Computed values

* SrMg2PtGa (I4mm), (100) surface, 4.4 Å film: r²SCAN ⟨dNN⟩ 2.606 Å, vertical distance between the film's topmost and bottommost nuclei 3.094 Å, separation of the closest pair of atoms 2.414 Å